Calculated properties

r²SCAN on HSE06 geometries run on periclase (MgO), N(O)–B(Mg) pair, charge -1, spin 1/2, about Cs symmetry, nucleus: O with 5 Mg at 1.97 to 2.08 Å, 2.4 Å from the atom with the most spin, mean of 2 alike (remark: this charge is never the stable one; in a test radical the isotropic part was over 25% off the all-electron value) finished: ¹⁷O Fermi contact term = -56.4 MHz, ¹⁷O anisotropic HFCC A_aniso (A∥ = A_iso + 2A_aniso) = -5.81 MHz
r²SCAN on HSE06 geometries run on bixbyite In₂O₃, Tc(In) center, charge +1, spin 3/2, on the In site with 6 O at a mean 2.18 Å, about S6 symmetry, nucleus: O with 1 Tc at 2.04 Å and 3 In at 2.19 to 2.27 Å, 2.04 Å from the atom with the most spin, mean of 6 alike (remark: in a test radical the isotropic part was over 25% off the all-electron value) finished: ¹⁷O Fermi contact term = -3.04 MHz, ¹⁷O anisotropic HFCC A_aniso (A∥ = A_iso + 2A_aniso) = 1.84 MHz
DD-PBE0 on HSE06 geometries run on monoclinic ZrO₂, Co(Zr) center, charge 0, spin 5/2, about C1 symmetry, nucleus: O with 2 Zr at 2.02 to 2.03 Å and 1 Co at 2.06 Å, 2.06 Å from the atom with the most spin finished: ¹⁷O Fermi contact term = -10.6 MHz, ¹⁷O anisotropic HFCC A_aniso (A∥ = A_iso + 2A_aniso) = -4.19 MHz, ¹⁷O nuclear quadrupole coupling e²Qq/h = -1.59 MHz, spin-up minus spin-down electron count in the atom's Voronoi cell = 0.125 electrons
r²SCAN on HSE06 geometries run on alpha-Al₂O₃ [R3̄c], Ir(Al) center, charge -1, spin 1/2, about C1 symmetry, nucleus: O with 4 Al at 1.80 to 2.02 Å, 4.3 Å from the atom with the most spin (remark: in a test radical the isotropic part was over 25% off the all-electron value) finished: ¹⁷O Fermi contact term = -6.93 MHz, ¹⁷O anisotropic HFCC A_aniso (A∥ = A_iso + 2A_aniso) = -0.79 MHz
hybrid DFT (HSE06) run on monoclinic Ga₂O₃, Zn(Ga)–Al(Ga) pair, charge 0, spin 1/2, on the Ga site with 4 O at a mean 1.84 Å and the Ga site with 6 O at a mean 2.00 Å, about C1 symmetry, nucleus: O with 3 Ga at 1.86 to 2.00 Å, 2.45 Å from the atom with the most spin finished: ¹⁷O Fermi contact term = -41.8 MHz, ¹⁷O anisotropic HFCC A_aniso (A∥ = A_iso + 2A_aniso) = -32.8 MHz, ¹⁷O nuclear quadrupole coupling e²Qq/h = 2.04 MHz, quadrupole asymmetry parameter = 0.08, spin-up minus spin-down electron count in the atom's Voronoi cell = 0.191 electrons, l = 0 projected spin population in the atom's PAW sphere = 0.006 electrons
DD-PBE0 on HSE06 geometries run on m-HfO₂, La(Hf) center, charge +2, spin 3/2, about C1 symmetry, nucleus: O with 1 O at 2.09 Å and 4 Hf at 2.20 to 2.45 Å, 8.04 Å from the atom with the most spin (remark: a lower, rearranged state exists) finished: ¹⁷O Fermi contact term = -23.9 MHz, ¹⁷O anisotropic HFCC A_aniso (A∥ = A_iso + 2A_aniso) = -24.4 MHz, ¹⁷O nuclear quadrupole coupling e²Qq/h = -7.18 MHz, spin-up minus spin-down electron count in the atom's Voronoi cell = 0.451 electrons
DD-PBE0 on HSE06 geometries run on hexagonal La₂O₃, Oᵢ–Y(La) pair, charge -1, spin 1/2, about Cs symmetry, nucleus: O with 4 La at 2.28 to 2.44 Å and 1 O at 2.51 Å, 2.51 Å from the atom with the most spin (remark: this charge is never the stable one) finished: ¹⁷O Fermi contact term = -6.04 MHz, ¹⁷O anisotropic HFCC A_aniso (A∥ = A_iso + 2A_aniso) = -4.37 MHz, ¹⁷O nuclear quadrupole coupling e²Qq/h = 1.08 MHz, spin-up minus spin-down electron count in the atom's Voronoi cell = 0.023 electrons
hybrid DFT (HSE06) run on ZrSiO₄ [I4₁/amd], La(Zr)–F(O) pair, charge -1, spin 1/2, about Cs symmetry, nucleus: O with 1 Si at 1.60 Å and 2 Zr at 2.14 to 2.21 Å, 2.14 Å from the atom with the most spin (remark: this charge is never the stable one) finished: ¹⁷O Fermi contact term = 6.67 MHz, ¹⁷O anisotropic HFCC A_aniso (A∥ = A_iso + 2A_aniso) = -2.40 MHz, spin-up minus spin-down electron count in the atom's Voronoi cell = 0.045 electrons, l = 0 projected spin population in the atom's PAW sphere = -0.001 electrons, p-orbital spin population in the atom's PAW sphere = 0.003 electrons
PBEsol on HSE06 geometries run on C-type Y₂O₃, Co(Y) center, charge +2, spin 3, on the Y site with 6 O at a mean 2.28 Å, about C1 symmetry, nucleus: O with 1 Co at 1.85 Å and 3 Y at 2.47 to 2.59 Å, 1.85 Å from the atom with the most spin (remark: a lower, rearranged state exists) finished: ¹⁷O Fermi contact term = -9.46 MHz, ¹⁷O anisotropic HFCC A_aniso (A∥ = A_iso + 2A_aniso) = -1.18 MHz, ¹⁷O nuclear quadrupole coupling e²Qq/h = -2.28 MHz, spin-up minus spin-down electron count in the atom's Voronoi cell = 0.472 electrons
hybrid DFT (HSE06) run on α-quartz SiO₂, S(O)–Hf(Si) pair, charge +3, spin 1/2, about C1 symmetry, nucleus: O with 1 Si at 1.66 Å and 1 Hf at 1.89 Å, 2.93 Å from the atom with the most spin finished: ¹⁷O Fermi contact term = -7.26 MHz, ¹⁷O anisotropic HFCC A_aniso (A∥ = A_iso + 2A_aniso) = -2.52 MHz, ¹⁷O nuclear quadrupole coupling e²Qq/h = -3.07 MHz, quadrupole asymmetry parameter = 0.22, spin-up minus spin-down electron count in the atom's Voronoi cell = 0.020 electrons, l = 0 projected spin population in the atom's PAW sphere = 0.001 electrons
r²SCAN on HSE06 geometries run on ordered Hf₀.₅Zr₀.₅O₂ [Pc], N(O)–Al(Hf) pair, polar orthorhombic phase, Hf and Zr in alternate (001) planes, charge +1, spin 1/2, on the O site with 2 Hf and 1 Zr at a mean 2.11 Å, about C1 symmetry, nucleus: O with 1 Al at 1.92 Å and 2 Zr at 2.05 to 2.14 Å, 2.66 Å from the atom with the most spin (remark: in a test radical the isotropic part was over 25% off the all-electron value) finished: ¹⁷O Fermi contact term = -6.76 MHz, ¹⁷O anisotropic HFCC A_aniso (A∥ = A_iso + 2A_aniso) = -3.69 MHz
PBEsol on HSE06 geometries run on α-quartz GeO₂ [P3₁21], V(O)–F(O) pair, charge 0, spin 1/2, about C1 symmetry, nucleus: O with 2 Ge at 1.73 to 1.79 Å, 1.79 Å from the atom with the most spin (remark: this charge is never the stable one) finished: ¹⁷O Fermi contact term = -59.4 MHz, ¹⁷O anisotropic HFCC A_aniso (A∥ = A_iso + 2A_aniso) = -8.70 MHz, ¹⁷O nuclear quadrupole coupling e²Qq/h = -7.49 MHz, spin-up minus spin-down electron count in the atom's Voronoi cell = 0.059 electrons
hybrid DFT (HSE06) run on HfSiO4 [I41/amd], Si on Hf's site next to interstitial H, charge 0, spin 1/2, about C1 symmetry, nucleus: O with 1 Si at 1.61 Å and 1 Hf at 2.15 Å, 2.54 Å from the atom with the most spin (remark: this charge is never the stable one) finished: ¹⁷O Fermi contact term = -77.7 MHz, ¹⁷O anisotropic HFCC A_aniso (A∥ = A_iso + 2A_aniso) = -7.78 MHz, spin-up minus spin-down electron count in the atom's Voronoi cell = 0.059 electrons, l = 0 projected spin population in the atom's PAW sphere = 0.009 electrons, p-orbital spin population in the atom's PAW sphere = 0.038 electrons
DD-PBE0 on HSE06 geometries run on tetragonal SrTiO3 [I4/mcm], Au on Ti's site, charge -2, spin 1/2, about C1 symmetry, nucleus: O with 1 Ti at 1.75 Å, 1 Au at 2.31 Å and 3 Sr at 2.45 to 3.08 Å, 2.31 Å from the atom with the most spin (remark: this charge is never the stable one; some of the distortion may be the host's own) finished: ¹⁷O Fermi contact term = 6.83 MHz, ¹⁷O anisotropic HFCC A_aniso (A∥ = A_iso + 2A_aniso) = -0.34 MHz, ¹⁷O nuclear quadrupole coupling e²Qq/h = -1.56 MHz, spin-up minus spin-down electron count in the atom's Voronoi cell = -0.004 electrons
r²SCAN on HSE06 geometries run on wurtzite ZnO, Nᵢ center, charge 0, spin 1/2, about Cs symmetry, nucleus: O with 4 Zn at 1.95 to 1.99 Å, 3.75 Å from the atom with the most spin, mean of 2 alike (remark: in a test radical the isotropic part was over 25% off the all-electron value) finished: ¹⁷O Fermi contact term = -4.19 MHz, ¹⁷O anisotropic HFCC A_aniso (A∥ = A_iso + 2A_aniso) = -1.15 MHz
DD-PBE0 on HSE06 geometries run on rutile SnO2 [P42/mnm], Mo on Sn's site, charge 0, spin 1, about C2h symmetry, nucleus: O with 2 Sn at 2.05 to 2.06 Å and 1 Mo at 2.06 Å, 2.06 Å from the atom with the most spin, mean of 2 alike finished: ¹⁷O Fermi contact term = 1.10 MHz, ¹⁷O anisotropic HFCC A_aniso (A∥ = A_iso + 2A_aniso) = -2.46 MHz, ¹⁷O nuclear quadrupole coupling e²Qq/h = 5.65 MHz, spin-up minus spin-down electron count in the atom's Voronoi cell = 0.065 electrons
PBEsol on HSE06 geometries run on rutile TiO₂, Ag(Ti) center, charge 0, spin 1/2, about D2h symmetry, nucleus: O with 3 Ti at 1.95 to 1.97 Å, 4.54 Å from the atom with the most spin, mean of 2 alike (remark: this charge is never the stable one) finished: ¹⁷O Fermi contact term = -5.62 MHz, ¹⁷O anisotropic HFCC A_aniso (A∥ = A_iso + 2A_aniso) = -1.99 MHz, ¹⁷O nuclear quadrupole coupling e²Qq/h = 0.96 MHz, spin-up minus spin-down electron count in the atom's Voronoi cell = 0.014 electrons